First-principles data

Within RPBE, Cr3Si-type triniobium aluminide is found to have a ΔE_H (RPBE) of -0.76 eV, a RPBE-calculated adsorption energy E_ads for OH of -1.55 eV and an E_ads(H) − E_ads(OH) (RPBE) of 0.79 eV.
Within DFT (r2SCAN), the point defect V(Sr)⁰ in SrCa(O2)2 (space group C2/m) (in the strontium-rich limit) is found to have a formation energy of 7.3 eV.
Within hybrid DFT (HSE06), CaAg2SnSe4 (space group I-4) is found to have a theoretical Eg^dir of 1.57 eV and a theoretical Eg^SOC of 1.50 eV.
The point defect Ag(Cd) in Mg2Cd2TeSe3 (space group C2) was studied in the study of a defect (r2SCAN+rVV10, against HSE06's band edges, with one trapped carrier's self-interaction removed), where its mid-gap defect formation energy in the most favourable chemical-potential limit equals 0.75 eV and its E_form (lowest-energy defect site, midgap EF, growth conditions favouring the defect) equals 0.75 eV.
Ag2CdGeSe4 (space group I-4) was studied in r2SCAN+rVV10, where its mean atomic volume equals 26 A^3/atom.
Within DFT (r2SCAN), Ca4AlZr4Ge7O28 (space group P1) is found to have an enthalpy of formation of -2.7 eV/atom.
The point defect Sb(P) in c-boron phosphide was studied in the study of a defect (r2SCAN, against HSE06's band edges), where its mid-gap defect formation energy in the most favourable chemical-potential limit equals 1.99 eV.
Within DFT (r2SCAN), Sc5Rh2Ga4 (space group Pbam) is found to have a bulk modulus of 97 GPa.
Within r2SCAN+rVV10, InIrO4 (space group P2/c) is found to have an enthalpy of formation of -1.2 eV/atom.
Within hybrid DFT (HSE06), Tm2AlTe (space group Cmcm) (remark: 4f levels left out) is found to have a theoretical band gap of 0.0 eV.
Within DFT (r2SCAN), Nb7Ru6B8 (space group P6/m) is found to have a theoretical density of 9.08 g/cm3, a decomposition energy ΔEd (compound minus competing phases) of -24 meV atom⁻¹, an energy of cohesion of 6.97 eV/atom and a DOS at the Fermi level of 0.39 per eV per atom.
Within r2SCAN+rVV10, Cu2MgZrSe4 (space group I-42m) (elements: metals) is found to have a lowest antisite pair formation energy of 0.19 eV.
Within a hydrogen-like model (on r2SCAN's band mass), interstitial Na in Ru2Si3 (space group Pbcn) (remark: a hydrogen-like estimate) is found to have a donor energy level below the bottom of the conduction band of 0.00 eV and a deepest defect transition level, from the nearer of the VBM and CBM of 0.00 eV.
Within r2SCAN+rVV10, Ta3Al2N(210) surface (space group P4_132) is found to have a work function φ of 4.1 eV.
lanthanum magnesium hexaaluminate (LaMgAl11O19) (space group P6_3mc) was studied in r2SCAN+U, at the ground state's structure, where its estimated EC − E_5d(Ce³⁺) equals 0.69 eV.
Within DFT (r2SCAN), WC-type zirconium monosulfide is found to have a theoretical density of 5.72 g/cm3, a decomposition energy ΔEd (compound minus competing phases) of -196 meV atom⁻¹, an energy of cohesion of 6.18 eV/atom and a DOS at the Fermi level of 0.07 per eV per atom.